Calculated properties

r2SCAN+U gives monoclinic MnFe4F15 in C2/c, No. 15 a theoretical density of 3.66 g/cm3 and a ΔE vs. competing phases of 1 meV atom⁻¹.

DFT (PBE) gives monoclinic Li7CuO5(O2)3 in Cm, No. 8 a theoretical density of 2.73 g/cm3, a ΔE vs. competing phases of 68 meV atom⁻¹, an energy of cohesion of 3.66 eV/atom and a total density of states (TDOS) at EF of 0.28 per eV per atom.

optB86b-vdW gives orthorhombic Cs2PtTe2 in Cmcm, No. 63 a theoretical density of 6.32 g/cm3 and a ΔE vs. competing phases of 96 meV atom⁻¹.

r2SCAN meta-GGA gives cubic Dy4MoAl7 in F-43m, No. 216 a theoretical density of 6.46 g/cm3, a ΔE vs. competing phases of 45 meV atom⁻¹ and a total density of states (TDOS) at EF of 0.62 per eV per atom.